Computed values

* InGaZnO$_{4}$ (IGZO) (P2/m), nearest-neighbor O$_\text{i}$–O$_\text{i}$ pair, with its cations ordered, in its lowest form at each charge: r2SCAN (remark: not checked against measurements) relaxation volume (charge state -2, electron reservoir at the VBM) 14.6 Å3, V$_{rel}$ (q = -2, E$_{F}$ = CBM) 8.2 Å3, gradient of formation energy against tensile biaxial strain, (001) plane, charge -2, p-type limit (E$_{F}$ at VBM) -312 meV/%, rate of change of formation energy with axial tensile strain, stress applied along [100] only, charge -2, electron chemical potential at the valence band maximum -94 meV/%
* the C54 TiSi2(001) / 3.4 Cl atoms per nm² / C54 TiSi2(001) junction, listed from the bottom up, close-packed rows parallel, with a the shortest axis and c the longest: r2SCAN (remark: this method missed its lab check; an idealized interface; the parted faces rebuild; it has moments that may be an artifact) work of separation at the weakest cut 1.88 J/m2